Computed values

[r2SCAN+rVV10] YFeF6 (C2/m), two-dimensional structure, number of layers: 2: magnetic moment = 0.62 Bohr magnetons per atom
[rVV10] W2VSnS8 (Imm2): magnetic moment = 0.09 Bohr magnetons per atom
[DFT (PBEsol)] V4FeGe3 (I4/mcm): magnetic moment = 0.24 Bohr magnetons per atom
[r2SCAN+D4] Mg4CuO5 (I4/mmm): magnetic moment = 0.10 Bohr magnetons per atom